HSEsol gives Sc4HfPd5 in P4/mmm a calculated band gap of 0.00 eV. HSE gives the (11-20) surface of Nb2W3Mo4 in P-3m1 (8.9 Å film) a calculated band gap of 0.00 eV. HISS predicts that a (001) slab of titanium zinc nitride (Ti$_3$Zn$_2$N) in P4$_1$32 (6.8 Å film) has a calculated band gap of 0.00 eV. GGA-PBEsol predicts that intermetallic Zr$_2$CrZn in P4/mmm has a calculated band gap of 0.00 eV. r²SCAN predicts that a (100) slab of sodium magnesium tin selenide (Na$_2$MgSnSe$_4$) in I-4 (10.3 Å film) has a calculated band gap of 2.05 eV. HSE12s predicts that MgB$_2$F$_8$ in C2/m has a calculated band gap of 11.41 eV. HSE predicts that intermetallic HfScNi$_2$Al$_{10}$ in I4/mmm has a calculated band gap of 0.00 eV. r²SCAN predicts that intermetallic LiTaIrAl in F-43m has a calculated band gap of 0.67 eV. HISS gives a (010) slab of cesium rhodium oxide (Cs$_4$RhO$_4$) in C2/m (9.9 Å film) a calculated band gap of 2.61 eV. r²SCAN gives a (100) slab of intermetallic Nb$_5$Au in Cmmm (9.2 Å film) a calculated band gap of 0.00 eV. HSE predicts that a (100) slab of intermetallic MgPtIn in I4mm (12.1 Å film) has a calculated band gap of 0.00 eV. AM05 gives intermetallic WNi$_2$Co in Ama2 a calculated band gap of 0.00 eV. HISS gives LaZrCu in Cmcm a calculated band gap of 0.00 eV. r²SCAN predicts that a (10-10) slab of strontium nickel germanide (SrNi$_3$Ge$_2$) in P6$_3$/mmc (3.5 Å film) has a calculated band gap of 0.00 eV. GGA-PBEsol gives the (110) surface of Ti3GeC in Cmcm (9.1 Å film) a calculated band gap of 0.00 eV. HSE06+D3(BJ) gives Ge$_3$SSe$_5$ in P31m a calculated band gap of 0.54 eV.